Calculated properties

## Sb4STe5 in Cm
DFT (PBEsol) results
remark: doubtful: it includes the strain energy of another functional's geometry
formation energy: -0.12 eV per atom

## Ge₂Pt₃ in Cmcm, Re-for-Pt substitution (10-fold site), 8.33% Re substitution
DFT (PBEsol) results
density of states within about 0.4 eV of the Fermi level: 0.426 states/eV per atom

## cotunnite HfO₂ in Pnma, Lu-for-Hf substitution, 1 in every 8 substituted
SOGGA11 results
remark: doubtful
substitution energy: 3.14 eV

## ε-InSe in P6̄m2, Na-for-Se substitution (site 2 of 2), 1 in every 16 substituted
r2SCAN+D3(BJ) results
substitution energy: 1.66 eV

## SnSrZn in P6₃/mmc, Mg-for-Zn substitution, 1 in every 8 substituted
r2SCAN meta-GGA results
lattice constant a: 4.647 Å
lattice constant c: 9.169 Å
mean distance from the doped site to its 3 nearest neighbours: 2.741 Å
change in volume per atom: 1.302 %

## calcite-type TiBO3 in R-3c, Zr substituting for Ti, 1 in 8
r2SCAN meta-GGA results
remark: doubtful: the cells may differ in a second way, such as a distortion that only some of them made, so their differences needn't come from the stated change
substitution energy: -1.11 eV

## AuCrPt₆ in P4/mmm, Ni-for-Au substitution, 1 in every 4 substituted
DFT (PBEsol) results
density of states within about 0.4 eV of the Fermi level: 1.163 states/eV per atom
spin polarisation near the Fermi level: 26.12 %
net spin moment of the cell: 8.852 μB
largest spin moment on one atom: 2.210 μB

## BaSnZnSb2 in Cc
HSE06 hybrid DFT results
density of states within about 0.4 eV of the Fermi level: 0.091 states/eV per atom

## Sn2Ge2SSe7 in P1, In substituting for Ge (next to 6 Se), 1 in 4
vdW-DF3-opt1 results
remark: doubtful: it includes the strain energy of another functional's geometry
substitution energy: -0.36 eV

## Cu6Hf2ZrAs6 in P-31m
SG4 results
density of states within about 0.4 eV of the Fermi level: 0.208 states/eV per atom

## La2Te5 in Cmcm, neutral La interstitial, 28-atom cell, La-rich
PET-OMAD-S (machine-learned potential) results
remark: doubtful: it includes the strain energy of another functional's geometry
formation energy: 0.07 eV

## Mo3VS3Se5 in P3m1, Te substituting for Se (site 4 of 5), 1 in 15
PET-OMat-S (machine-learned potential) results
remark: doubtful: it includes the strain energy of another functional's geometry
substitution energy: 0.71 eV

## La₆NOSn₂ in Fm3̄m, C-for-N substitution, 1 in every 4 substituted
WC results
density of states within about 0.4 eV of the Fermi level: 0.714 states/eV per atom

## InGa7As8 in Pm, neutral In-on-Ga antisite (site 2 of 7), 32-atom cell, from the pure elements
HSE06 hybrid DFT results
remark: doubtful: it includes the strain energy of another functional's geometry
formation energy: 0.35 eV

## SnSr₂, (001)-cut slab, roughly 10 Å in thickness, outermost Sr sites occupied by Ba
HISS results
electron affinity: 1.88 eV

## AlAs₂In₃Sb₂ in Amm2, neutral F interstitial, relative to the pure elements, supercell of 32 atoms
r2SCAN meta-GGA results
formation energy: -3.31 eV

## (1 0 0)-oriented Cd₂P₄SiSn surface in I4̄, film thickness 8.6 Å
HSE06 hybrid DFT results
computed band gap: 1.45 eV

## (1 1 0)-oriented AgPtY₂ surface in P4/mmm, film thickness 7.4 Å
r2SCAN meta-GGA results
surface energy: 1.07 J/m²

## CaGeO₃ in R3̄, neutral vacancy on the Ge sublattice, supercell size: 40 atoms
DFT-LDA results
computed widest gap near the Fermi level: 3.543 eV
computed gap between filled and empty levels: 0.000 eV

## MoN₂ in P6̄m2, Se-for-N substitution, 1 in every 36 substituted
HSE06 hybrid DFT results
substitution energy: 5.27 eV

## Pd2In in C2/m, neutral Pd vacancy (next to 6 In and 6 Pd), 36-atom cell
r2SCAN meta-GGA results
mean outward shift of the defect site's first shell of neighbours: -0.026 Å
largest shift of a host atom: 0.048 Å

## AsCu₃S₄ in P4̄3m, Pb-for-As substitution, 1 in every 4 substituted
DFT (PBEsol) results
substitution energy: -0.26 eV

## Ba2Au4AgSi3 in C222, Ge substituting for Si (5-fold site), 1 in 9
DFT (PBEsol) results
substitution energy: -0.09 eV

## Mg₃Pd₂PtY₃ in P31m, neutral Mg on the Pd site, relative to the pure elements, supercell of 54 atoms
DFT (PBEsol) results
formation energy: 2.34 eV

## FeInMn₂N in P4/mmm, neutral vacancy on the In sublattice, relative to the pure elements, supercell of 30 atoms
DFT (PBEsol) results
remark: doubtful: it relaxed to a cell whose proportions differ from the given one's by over 8%
formation energy: 2.16 eV

## (0001)-oriented Ag₃In₃Mg surface in R3̄, film thickness 11.1 Å
HSE06 hybrid DFT results
remark: doubtful
density of states within about 0.2 eV of the Fermi level: 0.308 states/eV per atom

## (0 0 1)-oriented O₄RhTa surface in P2/c, film thickness 7.7 Å
r2SCAN meta-GGA results
electron affinity: 5.58 eV

## (112̄0)-oriented As₄BiLa₅ surface in R3̄m, film thickness 8.7 Å
DFT (PBEsol) results
work function: 3.34 eV

## KO₃Ta in C2/c, neutral vacancy on the Ta sublattice (4-fold site), supercell size: 40 atoms
r2SCAN meta-GGA results
computed widest gap near the Fermi level: 2.968 eV
computed gap between filled and empty levels: 0.000 eV
measured: undoped KO3Ta (perovskite): band gap = 3.5 eV (indirect)

## HfS₅SeSn₂ in Cm
r2SCAN+D3(BJ) results
volume: 23.5 Å³ per atom

## AuZn₄Zr in P6/mmm, neutral vacancy on the Zr sublattice, relative to the pure elements, supercell of 36 atoms
SevenNet-0 (machine-learned potential) results
formation energy: 1.59 eV

## S₂SeZn₃ in P3m1, Bi-for-Se substitution, 1 in every 4 substituted
r2SCAN meta-GGA results
substitution energy: 3.24 eV